Calculated properties

When an O atom (bonded to 1 Ga and 2 Zn; 3.37 Å from the defect) at an O vacancy (charge +2; the missing O was bonded to 1 Ga and 2 Zn; nearest metals Zn at 2.2 Å, Zn at 2.3 Å, Ga at 2.7 Å, Ga at 3.1 Å and Zn at 3.3 Å) in amorphous oxide of Ga and Zn in the atomic ratio 1:5 is calculated with HSE06 on r2SCAN geometries (remark: such values missed their lab check; a learned potential made the glass; includes a lasting rearrangement of the glass), the ¹⁷O NMR quadrupolar coupling parameter C_Q is 5.24 MHz.
We ran LAK on r2SCAN geometries on an O atom (bonded to 2 In and 1 Ga; 3.27 Å from the defect) at interstitial H (charge +1; as a hydroxyl; nearest metals In at 2.5 Å, In at 2.5 Å, In at 2.8 Å, In at 3.0 Å and In at 3.1 Å) in amorphous In-Ga oxide (In:Ga = 2:1) (remark: such values missed their lab check; a learned potential made the glass) and found that its ¹⁷O NMR quadrupolar coupling parameter C_Q is 2.74 MHz.